Compound; System; Functional; Remark; Mean initial-state chemical shift in O 1s binding energy with respect to the same sites in the defect-free host [eV]
amorphous In-Ga oxide (In:Ga = 2:1); "16 non-hydroxyl O atoms (those within 4 Å of the defect) at an O vacancy holding two H (charge +2; as one H on metal and a hydroxyl; the missing O was bonded to 2 In and 2 Ga; nearest metals Ga at 1.9 Å, In at 2.2 Å, In at 2.3 Å, Ga at 3.3 Å and Ga at 3.5 Å)"; r²SCAN; "not checked against measurements; a learned potential made the glass; without the cell's charged background, about 0.2 eV higher per unit of positive charge"; 0.15
amorphous indium zinc oxide with an atomic In:Zn ratio of 1:5; "9 O atoms (those within 4 Å of the defect) at an O vacancy (charge +2; the missing O was bonded to 1 In and 3 Zn; nearest metals Zn at 1.7 Å, Zn at 1.9 Å, Zn at 2.5 Å, In at 2.7 Å and Zn at 3.3 Å)"; r²SCAN; "not checked against measurements; a learned potential made the glass; includes a lasting rearrangement of the glass; without the cell's charged background, about 0.2 eV higher per unit of positive charge"; 0.24
amorphous phase of In-Ga-Zn-O with 1:1:4 cation stoichiometry; "10 non-hydroxyl O atoms (those within 4 Å of the defect) at interstitial H (charge -1; as a hydroxyl; nearest metals Zn at 2.3 Å, Zn at 2.5 Å, Zn at 2.5 Å, Zn at 2.6 Å and Zn at 2.9 Å)"; r²SCAN; "not checked against measurements; a learned potential made the glass; metals trap two of the electrons, and in HSE06 such forms are almost never as stable as charge +1; includes a lasting rearrangement of the glass; without the cell's charged background, about 0.2 eV higher per unit of positive charge"; -0.15
amorphous indium gallium oxide with an atomic In:Ga ratio of 3:1; "12 O atoms (those within 4 Å of the defect) at an O vacancy holding one H (charge -1; as H on metal; the missing O was bonded to 3 In and 1 Ga; nearest metals In at 2.1 Å, In at 2.2 Å, Ga at 2.5 Å, In at 2.7 Å and In at 3.6 Å)"; r²SCAN; "not checked against measurements; a learned potential made the glass; it may ionize in a larger cell; metals trap two of the electrons, and in HSE06 such forms are almost never as stable as charge +1; without the cell's charged background, about 0.2 eV higher per unit of positive charge"; 0.02